DFT results

Crystal	Space group	Case	Theory	Remark	Result
C₃GeSi₃Sn	#156	V_C⁰ defect (next to 3 Si and 1 Sn), 32-atom host supercell	DFT (r2SCAN)	-	electronic density of states near the Fermi level (within about 0.4 eV) 0.183 states/eV per atom
CuIMgP	#25	Te_P defect, doped with 25% tellurium	LAK	doubtful	electronic density of states near the Fermi level (within about 0.4 eV) 0.233 states/eV per atom
AgGeSc	#189	Ga_Ge defect (next to 3 Ag and 6 Sc), 1/9 substitution	revTPSS	-	electronic density of states near the Fermi level (within about 0.4 eV) 0.271 states/eV per atom
Ti3Ta2Si3	Ama2	Sc substituting for Ta (15-fold site), 12.5% Sc	DFT-PBEsol	-	electronic density of states near the Fermi level (within about 0.4 eV) 0.704 states/eV per atom
Ti2S3Se	P3m1	neutral Se vacancy, 24-atom cell	r²SCAN+D3(BJ)	doubtful	electronic density of states near the Fermi level (within about 0.4 eV) 0.397 states/eV per atom
Ge₂HfSi₂Ti	#22	Sc_Hf defect, doped with 25% scandium	DFT (r2SCAN)	-	electronic density of states near the Fermi level (within about 0.4 eV) 0.355 states/eV per atom
TiH	Fm-3m	W substituting for Ti, 1 in 16	WC	-	electronic density of states near the Fermi level (within about 0.4 eV) 0.829 states/eV per atom
MnFeNi	P3m1	-	DFT (LDA)	-	electronic density of states near the Fermi level (within about 0.4 eV) 1.387 states/eV per atom
anti-CdI2-type OTi₂	#164	-	LAK	-	electronic density of states near the Fermi level (within about 0.4 eV) 0.344 states/eV per atom
GeSi3	R-3	-	DFT-PBE	-	electronic density of states near the Fermi level (within about 0.4 eV) 0.129 states/eV per atom
Hf₂NbO₈Ti	#12	-	DFT-PBE	doubtful	electronic density of states near the Fermi level (within about 0.4 eV) 0.296 states/eV per atom; spin polarization P close to the Fermi level 63.14 %
BaIn2Al2	Imm2	Si substituting for Al (4-fold site), 10% Si	RPBE	-	electronic density of states near the Fermi level (within about 0.4 eV) 0.305 states/eV per atom
Ga₂NP	#156	ε_biaxial = -4.5%, strain plane (0001)	DFT-PBE	doubtful	electronic density of states near the Fermi level (within about 0.4 eV) 0.092 states/eV per atom
NbSe₂	-	V_Nb⁰ defect in a sheet, biaxial strain ε∥ = +2.4%, cell size 36 atoms	DFT-PBEsol	doubtful	electronic density of states near the Fermi level (within about 0.4 eV) 0.708 states/eV per atom
CoNbRu₅Ta	#71	Zr_Nb defect, 1/4 substitution	DFT (r2SCAN)	-	electronic density of states near the Fermi level (within about 0.4 eV) 1.089 states/eV per atom
CNNb₂	#38	-	DFT-PBE	-	electronic density of states near the Fermi level (within about 0.4 eV) 0.505 states/eV per atom